Formula, Space group, Case, Method, Remark, Result
"hydroxylated monoclinic ZrO2(-111), with 4.5 bridging OH per nm²", -, "surface Zr atom (bonded to 6 O, and to C of the adsorbate; 1.8 Å below the adsorbate-free surface's top heavy atom) beside intact adsorbed AlEt3, coverage 0.75 per nm²", r2SCAN on r2SCAN+rVV10 geometries, a bond of the surface opens, ground-state q_Bader(Zr) 2.62 e
bixbyite In2O3, -, "Ga dopant on an In site neighboring a Zr dopant on an In site, charge +1, on the In site with 6 O at 2.18 Å and the In site with 6 O at 2.13 to 2.23 Å, atom: Zr with 6 O at 2.07 to 2.20 Å, part of the defect", r2SCAN, -, Zr Bader charge q (ground state) 2.65 e
TiN(001)/a-ZrO2/TiN(001) (+5.2 O/nm²), -, Zr atom (bonded to 5 O at 2.05 to 2.18 Å and 1 N at 2.72 Å; 2.4 Å from the defect's centre; 2.7 Å into the amorphous ZrO2 from the electrode's outer plane) at an O vacancy (1.9 Å into the amorphous ZrO2 from the electrode's outer plane) in a stack, r2SCAN, one small model of the interface; a lower structure may be missing, q_Bader(Zr) in the ground state 2.61 e; electron gain Δn at the core-hole site (bands within ~1 eV of E_F) 0.67
monoclinic HfO2, P21/c, "Nb dopant on a Hf site neighboring a Zr dopant on a Hf site, charge +1, atom: Zr with 7 O at 2.04 to 2.25 Å, part of the defect", r2SCAN, -, Zr Bader charge q (ground state) 2.67 e
amorphous Al2O3 with a surface OH density of 7.2 nm⁻², -, "Zr atom (bonded to 4 N, and to O of the surface) of intact adsorbed Zr(NMe2)4, surface concentration Γ = 0.45 nm⁻²", r2SCAN on r2SCAN+rVV10 geometries, "one small patch, and a learned potential made the glass; the surface is metastable, as it has a lower form; at best metastable, as a reacted form is lower", "ground-state q_Bader(Zr) 2.37 e; Bader charge on Zr in the core-hole state, including the charge of the hole 2.28 e; number of electrons gained by the adsorbate on core-hole formation from Bader analysis, which overestimates the charge transfer 0.12"